Q: What does vdW-DF2 give for In substituting for Bi in Ni5GaBi (space group P4/mmm) (1 in 4) (remark: doubtful: it includes the strain energy of another functional's geometry)?
A: The substitutional energy is -0.51 eV.

Q: What does r2SCAN give for Ti_Sc in cubic YScRhNi (space group F4̄3m, no. 216) (1 of 8 replaced)?
A: The substitutional energy is 0.74 eV.